Computed values

1. FMg2N (I41/amd, #141): DFT (r2SCAN) calculated direct band gap 2.98 eV